DFT results

* B–O bond scission in aqueous B(OH)2-OB(OH)2, a molecular model of B2O3, by H2O with the aid of H3PO4, 3 further explicit waters, etchant at 1 mol/L, associative path: ωB97M-V/SMD//B3LYP-D4 (remark: this method missed its lab check; the change with temperature is unreliable) free energy of activation ΔG_act (80 °C, max. rise from reactants or any prior minimum) 55.2 kJ mol⁻¹, log10 k (Eyring, per bond, k in s⁻¹, 80 °C, 1 M etchant) 4.7, free energy of activation ΔG_act (160 °C, max. rise from reactants or any prior minimum) 71.3 kJ mol⁻¹, log10 k (Eyring, per bond, k in s⁻¹, 160 °C, 1 M etchant) 4.4
* Si–N bond cleavage by HF together with H3O⁺ in the silicon nitride cluster model Si(OH)F2-NHSiH3 in aqueous solution, 3 further explicit waters, etchant at 1 mol/L, its parts already together, associative path: ωB97M-V/SMD//B3LYP-D4 (remark: this method missed its lab check; the change with temperature is unreliable; ωB97M-V's Si-N barriers are far below those from measured etch rates) free energy of activation ΔG_act (80 °C, max. rise from reactants or any prior minimum) 56.9 kJ mol⁻¹, lg(k/s⁻¹) per bond from Eyring theory at 80 °C and c(preassociated etchant) = 1 mol/L 4.5
* aqueous cleavage of the Si-O bond of Si(OH)2-O in the ring Si(OH)2O(SiH2O)2 (a cluster model of strained SiO2) by acid hydrolysis with H3O⁺, 3 further explicit waters, etchant at 1 mol/L, associative path: ωB97M-V/SMD//B3LYP-D4 (remark: this method missed its lab check; the change with temperature is unreliable; probably too high, as the hydronium must stay beside the bond) free energy of activation ΔG_act (80 °C, max. rise from reactants or any prior minimum) 104.8 kJ mol⁻¹, log10 k (Eyring, per bond, k in s⁻¹, 80 °C, 1 M etchant) -2.6, free energy of activation ΔG_act (160 °C, max. rise from reactants or any prior minimum) 120.7 kJ mol⁻¹, log10 k (Eyring, per bond, k in s⁻¹, 160 °C, 1 M etchant) -1.6
* oxidative attack of aqueous HO2⁻ on the Si–Ge bond of the SiHF2–GeH3 cluster model of SiGe, 3 further explicit waters, etchant at 1 mol/L, multistep oxidation: ωB97M-V/SMD//B3LYP-D4 (remark: this method missed its lab check; the change with temperature is unreliable; ωB97M-V's barriers for Ge and SiGe are far above those from measured etch rates) free energy of activation ΔG_act (80 °C, max. rise from reactants or any prior minimum) 39.2 kJ mol⁻¹, log10 k (Eyring, per bond, k in s⁻¹, 80 °C, 1 M etchant) 7.1
* acid hydrolysis of the Sn–O bond in the SnO2 cluster model Sn(OH)2F-OSn(OH)3 by aqueous H3O⁺, 3 further explicit waters, etchant at 1 mol/L, hydrolysis: ωB97M-V/SMD//B3LYP-D4 (remark: this method missed its lab check; the change with temperature is unreliable; the metal has fewer neighbors than in many solids, so may react far more easily than its film; the metal may hold too few waters; ωB97M-V's barriers on metals are below measured ones; forms with a further bridge, which can be much lower, were left out) free energy of activation ΔG_act (80 °C, max. rise from reactants or any prior minimum) 46.2 kJ mol⁻¹, log10 k (Eyring, per bond, k in s⁻¹, 80 °C, 1 M etchant) 6.0, free energy of activation ΔG_act (160 °C, max. rise from reactants or any prior minimum) 47.3 kJ mol⁻¹, log10 k (Eyring, per bond, k in s⁻¹, 160 °C, 1 M etchant) 7.3
* aqueous cleavage of the Ga-O bond of Ga(OH)2(H2O)-OSi(OH)3 (a cluster model of a silicate of Ga) by acid hydrolysis with H3O⁺, 3 further explicit waters, etchant at 1 mol/L, hydrolysis: ωB97M-V/SMD//B3LYP-D4 (remark: this method missed its lab check; the change with temperature is unreliable; the metal has fewer neighbors than in many solids, so may react far more easily than its film; the metal may hold too few waters; ωB97M-V's barriers on metals are below measured ones; forms with a further bridge, which can be much lower, were left out) free energy of activation ΔG_act (80 °C, max. rise from reactants or any prior minimum) 35.4 kJ mol⁻¹, log10 k (Eyring, per bond, k in s⁻¹, 80 °C, 1 M etchant) 7.6, free energy of activation ΔG_act (160 °C, max. rise from reactants or any prior minimum) 54.5 kJ mol⁻¹, log10 k (Eyring, per bond, k in s⁻¹, 160 °C, 1 M etchant) 6.4
* SiF-Si + OH⁻ reaction in water (Si–Si cleavage, (111)-like corner of the H-capped Si10 cage), 3 further explicit waters, etchant at 1 mol/L, associative path: ωB97M-V/SMD//B3LYP-D4 (remark: this method missed its lab check; the change with temperature is unreliable) free energy of activation ΔG_act (80 °C, max. rise from reactants or any prior minimum) 59.8 kJ mol⁻¹, log10 k (Eyring, per bond, k in s⁻¹, 80 °C, 1 M etchant) 4.0
* W–O bond scission in aqueous WO2(OH)-OWO2OH, a molecular model of WO3, by H2O with the aid of NH3, 3 further explicit waters, etchant at 1 mol/L, hydrolysis: ωB97M-V/SMD//B3LYP-D4 (remark: this method missed its lab check; the change with temperature is unreliable; the metal has fewer neighbors than in many solids, so may react far more easily than its film; the metal may hold too few waters; ωB97M-V's barriers on metals are below measured ones; forms with a further bridge, which can be much lower, were left out) free energy of activation ΔG_act (80 °C, max. rise from reactants or any prior minimum) 56.1 kJ mol⁻¹, log10 k (Eyring, per bond, k in s⁻¹, 80 °C, 1 M etchant) 4.6
* H3O⁺-assisted cleavage of the Si–N bond by HF in water for the Si(NH2)3-N(CH3)2 cluster model of SiCN, 3 further explicit waters, etchant at 1 mol/L, its parts already together, associative path: ωB97M-V/SMD//B3LYP-D4 (remark: this method missed its lab check; the change with temperature is unreliable; probably overstates the barrier, as another protonated group would leave first; ωB97M-V's Si-N barriers are far below those from measured etch rates) free energy of activation ΔG_act (80 °C, max. rise from reactants or any prior minimum) 43.6 kJ mol⁻¹, lg(k/s⁻¹) per bond from Eyring theory at 80 °C and c(preassociated etchant) = 1 mol/L 6.4
* the aqueous cleavage of the Si-H bond of SiH(SiH3)2-H (a cluster model of silicon) by HF with acetic acid, 3 further explicit waters, etchant at 1 mol/L, its parts already together, associative path: ωB97M-V/SMD//B3LYP-D4 (remark: this method missed its lab check; the change with temperature is unreliable) free energy of activation ΔG_act (80 °C, max. rise from reactants or any prior minimum) 94.2 kJ mol⁻¹, lg(k/s⁻¹) per bond from Eyring theory at 80 °C and c(preassociated etchant) = 1 mol/L -1.1
* the aqueous cleavage of the Si-N bond of Si(NH2)3-N(CH3)SiH3 (a cluster model of SiCN) by water (helped by H3PO4), 3 further explicit waters, etchant at 1 mol/L, associative path: ωB97M-V/SMD//B3LYP-D4 (remark: this method missed its lab check; the change with temperature is unreliable; probably overstates the barrier, as another protonated group would leave first; rough, as its top isn't a saddle; B3LYP-D4 and ωB97M-V disagree, so the saddle may be misplaced; ωB97M-V's Si-N barriers are far below those from measured etch rates) free energy of activation ΔG_act (80 °C, max. rise from reactants or any prior minimum) 80.9 kJ mol⁻¹, log10 k (Eyring, per bond, k in s⁻¹, 80 °C, 1 M etchant) 0.9, free energy of activation ΔG_act (160 °C, max. rise from reactants or any prior minimum) 82.4 kJ mol⁻¹, log10 k (Eyring, per bond, k in s⁻¹, 160 °C, 1 M etchant) 3.0
* the aqueous cleavage of the Si-Cl bond of SiH2(SiH3)-Cl (a cluster model of silicon after a halogen's etch) by acid hydrolysis with H3O⁺, 3 further explicit waters, etchant at 1 mol/L, associative path: ωB97M-V/SMD//B3LYP-D4 (remark: this method missed its lab check; the change with temperature is unreliable; probably too high, as the hydronium must stay beside the bond) free energy of activation ΔG_act (80 °C, max. rise from reactants or any prior minimum) 77.6 kJ mol⁻¹, log10 k (Eyring, per bond, k in s⁻¹, 80 °C, 1 M etchant) 1.4, free energy of activation ΔG_act (160 °C, max. rise from reactants or any prior minimum) 93.7 kJ mol⁻¹, log10 k (Eyring, per bond, k in s⁻¹, 160 °C, 1 M etchant) 1.7
* the aqueous cleavage of the Ge-Si bond of GeH-Si at a corner of a ten-atom cage cut from silicon and capped with H, as on a (111) face, with Si elsewhere (a cluster model of SiGe) by F⁻, 3 further explicit waters, etchant at 1 mol/L, direct path with no adduct: ωB97M-V/SMD//B3LYP-D4 (remark: this method missed its lab check; the change with temperature is unreliable; ωB97M-V's barriers for Ge and SiGe are far above those from measured etch rates) free energy of activation ΔG_act (80 °C, max. rise from reactants or any prior minimum) 179.8 kJ mol⁻¹, log10 k (Eyring, per bond, k in s⁻¹, 80 °C, 1 M etchant) -13.7
* aqueous cleavage of the Si-N bond of SiH-NH at a corner of the cage Si4(NH)6, whose other corners bear H (a cluster model of silicon nitride) by acid hydrolysis with H3O⁺, 3 further explicit waters, etchant at 1 mol/L, associative path: ωB97M-V/SMD//B3LYP-D4 (remark: this method missed its lab check; the change with temperature is unreliable; rough, as its top isn't a saddle; ωB97M-V's Si-N barriers are far below those from measured etch rates) free energy of activation ΔG_act (80 °C, max. rise from reactants or any prior minimum) 6.3 kJ mol⁻¹, log10 k (Eyring, per bond, k in s⁻¹, 80 °C, 1 M etchant) 11.9, free energy of activation ΔG_act (160 °C, max. rise from reactants or any prior minimum) 19.2 kJ mol⁻¹, log10 k (Eyring, per bond, k in s⁻¹, 160 °C, 1 M etchant) 10.6
* aqueous cleavage of the Si-Si bond of Si(OH)-Si at a corner of a ten-atom cage cut from silicon and capped with H, as on a (111) face (a cluster model of silicon) by HF, 3 further explicit waters, etchant at 1 mol/L, associative path: ωB97M-V/SMD//B3LYP-D4 (remark: this method missed its lab check; the change with temperature is unreliable; rough, as its top isn't a saddle) free energy of activation ΔG_act (80 °C, max. rise from reactants or any prior minimum) 96.8 kJ mol⁻¹, log10 k (Eyring, per bond, k in s⁻¹, 80 °C, 1 M etchant) -1.4
* Si-N bond breaking by H2O (H3PO4-assisted, aqueous, Si3N4 cluster model Si(NHSiH3)(NH2)2-NH2), 3 further explicit waters, etchant at 1 mol/L, associative path: ωB97M-V/SMD//B3LYP-D4 (remark: this method missed its lab check; the change with temperature is unreliable; ωB97M-V's Si-N barriers are far below those from measured etch rates) free energy of activation ΔG_act (80 °C, max. rise from reactants or any prior minimum) 26.4 kJ mol⁻¹, log10 k (Eyring, per bond, k in s⁻¹, 80 °C, 1 M etchant) 9.0, free energy of activation ΔG_act (160 °C, max. rise from reactants or any prior minimum) 38.0 kJ mol⁻¹, log10 k (Eyring, per bond, k in s⁻¹, 160 °C, 1 M etchant) 8.4
* aqueous Si(GeH3)(OH)2-GeH3 + H3PO4 reaction (Si–Ge cleavage, SiGe cluster model), 3 further explicit waters, etchant at 1 mol/L, associative path: ωB97M-V/SMD//B3LYP-D4 (remark: this method missed its lab check; the change with temperature is unreliable; ωB97M-V's barriers for Ge and SiGe are far above those from measured etch rates) free energy of activation ΔG_act (80 °C, max. rise from reactants or any prior minimum) 92.2 kJ mol⁻¹, log10 k (Eyring, per bond, k in s⁻¹, 80 °C, 1 M etchant) -0.8, free energy of activation ΔG_act (160 °C, max. rise from reactants or any prior minimum) 110.5 kJ mol⁻¹, log10 k (Eyring, per bond, k in s⁻¹, 160 °C, 1 M etchant) -0.4
* Si-O scission by HF2⁻ (aqueous, HSQ cluster model SiH2(OSiH3)-OSiH3), 3 further explicit waters, etchant at 1 mol/L, associative path: ωB97M-V/SMD//B3LYP-D4 (remark: this method missed its lab check; the change with temperature is unreliable) free energy of activation ΔG_act (80 °C, max. rise from reactants or any prior minimum) 53.6 kJ mol⁻¹, log10 k (Eyring, per bond, k in s⁻¹, 80 °C, 1 M etchant) 4.9
* aqueous cleavage of the Si-O bond of SiF-O at a corner of the cage Si4O6, whose other corners bear H (a cluster model of SiO2) by water, 3 further explicit waters, in pure water, associative path: ωB97M-V/SMD//B3LYP-D4 (remark: this method missed its lab check; the change with temperature is unreliable) free energy of activation ΔG_act (80 °C, max. rise from reactants or any prior minimum) 38.1 kJ mol⁻¹, base-10 logarithm of the per-bond Eyring rate (s⁻¹) in neat water at 80 °C 7.2, free energy of activation ΔG_act (160 °C, max. rise from reactants or any prior minimum) 50.5 kJ mol⁻¹, base-10 logarithm of the per-bond Eyring rate (s⁻¹) in neat water at 160 °C 6.9
* reaction SiH2(OH)-Si(OH)3 + OH⁻ (Si-Si cleavage, aqueous, Si cluster model), 3 further explicit waters, etchant at 1 mol/L, associative path: ωB97M-V/SMD//B3LYP-D4 (remark: this method missed its lab check; the change with temperature is unreliable) free energy of activation ΔG_act (80 °C, max. rise from reactants or any prior minimum) 45.1 kJ mol⁻¹, log10 k (Eyring, per bond, k in s⁻¹, 80 °C, 1 M etchant) 6.2
* the aqueous cleavage of the Si-H bond of Si(OH)-H on an edge of a ten-atom cage cut from silicon and capped with H, as on a (100) face (a cluster model of silicon) by HF, 3 further explicit waters, etchant at 1 mol/L, associative path: ωB97M-V/SMD//B3LYP-D4 (remark: this method missed its lab check; the change with temperature is unreliable) free energy of activation ΔG_act (80 °C, max. rise from reactants or any prior minimum) 75.1 kJ mol⁻¹, log10 k (Eyring, per bond, k in s⁻¹, 80 °C, 1 M etchant) 1.8
* the aqueous cleavage of the Si-O bond of Si(CH3)3-OSi(OH)3 (a cluster model of a silylated oxide or low-k film) by acid hydrolysis with H3O⁺, 3 further explicit waters, etchant at 1 mol/L, direct path with no adduct: ωB97M-V/SMD//B3LYP-D4 (remark: this method missed its lab check; the change with temperature is unreliable; probably too high, as the hydronium must stay beside the bond) free energy of activation ΔG_act (80 °C, max. rise from reactants or any prior minimum) 103.6 kJ mol⁻¹, log10 k (Eyring, per bond, k in s⁻¹, 80 °C, 1 M etchant) -2.5, free energy of activation ΔG_act (160 °C, max. rise from reactants or any prior minimum) 118.4 kJ mol⁻¹, log10 k (Eyring, per bond, k in s⁻¹, 160 °C, 1 M etchant) -1.3
* the aqueous oxidation of the Si-Si bond of SiHF2-SiH3 (a cluster model of silicon) by HO2⁻, 3 further explicit waters, etchant at 1 mol/L, multistep oxidation: ωB97M-V/SMD//B3LYP-D4 (remark: this method missed its lab check; the change with temperature is unreliable; another path, with a much lower barrier, may be taken instead) free energy of activation ΔG_act (80 °C, max. rise from reactants or any prior minimum) 36.5 kJ mol⁻¹, log10 k (Eyring, per bond, k in s⁻¹, 80 °C, 1 M etchant) 7.5
* the aqueous cleavage of the Si-N bond of Si(OSi(OH)3)(OH)2-NHSiH3 (a cluster model of nitride with silica on it) by water (helped by H3PO4), 3 further explicit waters, etchant at 1 mol/L, associative path: ωB97M-V/SMD//B3LYP-D4 (remark: this method missed its lab check; the change with temperature is unreliable; ωB97M-V's Si-N barriers are far below those from measured etch rates) free energy of activation ΔG_act (80 °C, max. rise from reactants or any prior minimum) 52.5 kJ mol⁻¹, log10 k (Eyring, per bond, k in s⁻¹, 80 °C, 1 M etchant) 5.1, free energy of activation ΔG_act (160 °C, max. rise from reactants or any prior minimum) 72.2 kJ mol⁻¹, log10 k (Eyring, per bond, k in s⁻¹, 160 °C, 1 M etchant) 4.2
* wet-etch step in which aqueous OH⁻ cleaves the Ge-H bond of the Ge cluster model GeH(GeH3)2-H, no further explicit waters, etchant at 1 mol/L, direct path with no adduct: ωB97M-V/SMD//B3LYP-D4 (remark: this method missed its lab check; the change with temperature is unreliable; rough, as its top isn't a saddle; with so few waters the separated reactants lie too high, so the etchant seems too reactive; ωB97M-V's barriers for Ge and SiGe are far above those from measured etch rates) free energy of activation ΔG_act (80 °C, max. rise from reactants or any prior minimum) 85.0 kJ mol⁻¹, log10 k (Eyring, per bond, k in s⁻¹, 80 °C, 1 M etchant) 0.3
* the aqueous cleavage of the Si-O bond of Si(CH3)2-O in the ring Si(CH3)2O(SiH2O)2 (a cluster model of a low-k organosilicate) by F⁻, 3 further explicit waters, etchant at 1 mol/L, associative path: ωB97M-V/SMD//B3LYP-D4 (remark: this method missed its lab check; the change with temperature is unreliable) free energy of activation ΔG_act (80 °C, max. rise from reactants or any prior minimum) 75.4 kJ mol⁻¹, log10 k (Eyring, per bond, k in s⁻¹, 80 °C, 1 M etchant) 1.7
* aqueous cleavage of the Ge-O bond of Ge(OH)3-OSiH3 (a cluster model of SiGe's oxide) by NH2OH (by its O), 3 further explicit waters, etchant at 1 mol/L, associative path: ωB97M-V/SMD//B3LYP-D4 (remark: this method missed its lab check; the change with temperature is unreliable) free energy of activation ΔG_act (80 °C, max. rise from reactants or any prior minimum) 71.3 kJ mol⁻¹, log10 k (Eyring, per bond, k in s⁻¹, 80 °C, 1 M etchant) 2.3
* oxidation of the Si–H bond in Si(OH)F2-H by H2O2 in aqueous solution, 3 further explicit waters, etchant at 1 mol/L, multistep oxidation: ωB97M-V/SMD//B3LYP-D4 (remark: this method missed its lab check; the change with temperature is unreliable) free energy of activation ΔG_act (80 °C, max. rise from reactants or any prior minimum) 105.5 kJ mol⁻¹, log10 k (Eyring, per bond, k in s⁻¹, 80 °C, 1 M etchant) -2.7
* the aqueous oxidation of the Ge-Si bond of GeH(SiH3)(OH)-SiH3 (a cluster model of SiGe) by HO2⁻, 3 further explicit waters, etchant at 1 mol/L, multistep oxidation: ωB97M-V/SMD//B3LYP-D4 (remark: this method missed its lab check; the change with temperature is unreliable; ωB97M-V's barriers for Ge and SiGe are far above those from measured etch rates) free energy of activation ΔG_act (80 °C, max. rise from reactants or any prior minimum) 44.3 kJ mol⁻¹, log10 k (Eyring, per bond, k in s⁻¹, 80 °C, 1 M etchant) 6.3
* aqueous silicon–hydrogen bond oxidation in the Si(SiH3)(OH)2–H cluster model of Si with HO2⁻ as the oxidant, 3 further explicit waters, etchant at 1 mol/L, multistep oxidation: ωB97M-V/SMD//B3LYP-D4 (remark: this method missed its lab check; the change with temperature is unreliable) free energy of activation ΔG_act (80 °C, max. rise from reactants or any prior minimum) 65.1 kJ mol⁻¹, log10 k (Eyring, per bond, k in s⁻¹, 80 °C, 1 M etchant) 3.2
* the aqueous cleavage of the B-N bond of B(OH)2-NHBH2 (a cluster model of boron nitride) by water, 3 further explicit waters, in pure water, associative path: ωB97M-V/SMD//B3LYP-D4 (remark: this method missed its lab check; the change with temperature is unreliable; a lower path may exist) free energy of activation ΔG_act (80 °C, max. rise from reactants or any prior minimum) 115.4 kJ mol⁻¹, base-10 logarithm of the per-bond Eyring rate (s⁻¹) in neat water at 80 °C -4.2, free energy of activation ΔG_act (160 °C, max. rise from reactants or any prior minimum) 128.7 kJ mol⁻¹, base-10 logarithm of the per-bond Eyring rate (s⁻¹) in neat water at 160 °C -2.6
* aqueous Si-Ge scission with F⁻ as the etching species (Si(GeH3)2(OH)-GeH3 cluster for SiGe), 3 further explicit waters, etchant at 1 mol/L, associative path: ωB97M-V/SMD//B3LYP-D4 (remark: this method missed its lab check; the change with temperature is unreliable; ωB97M-V's barriers for Ge and SiGe are far above those from measured etch rates) free energy of activation ΔG_act (80 °C, max. rise from reactants or any prior minimum) 55.5 kJ mol⁻¹, log10 k (Eyring, per bond, k in s⁻¹, 80 °C, 1 M etchant) 4.7